- TaLa2MgO6 in No. 148: mBEEF (remark: doubtful: it includes the strain energy of another functional's geometry) formation enthalpy -3.32 eV atom⁻¹
- divanadium carbide in No. 164: DFT (r2SCAN) average DOS within approximately ±0.2 eV of the Fermi level 0.417 states/eV per atom, GH 118.5 GPa, VRH-averaged elastic modulus E 304.8 GPa, elastic stiffness constant C11 466.6 GPa, elastic stiffness constant C12 146.5 GPa, elastic stiffness constant C13 107.8 GPa
- Hf2CN in No. 141: revTPSS average DOS within approximately ±0.4 eV of the Fermi level 0.211 states/eV per atom
- Sn3AgNi4Ca2 in No. 115: PET-OMat-S (machine-learned potential) min. optical phonon freq. at Γ (imag. as negative) -32.47 cm⁻¹
- LaAgZn2Si in Imm2: mBEEF average DOS within approximately ±0.2 eV of the Fermi level 0.359 states/eV per atom
- tin ditelluride in No. 205: hybrid DFT (HSE06) (remark: doubtful) theoretical direct band gap 0.474 eV
- InPb2 in I4/mmm: DFT-PBEsol min. optical phonon freq. at Γ (imag. as negative) 28.31 cm⁻¹
- Mg4SiGe3P2As6 in P1, +1.5% uniaxial strain along [001]: GLLB-SC CBM effective mass 0.64 m0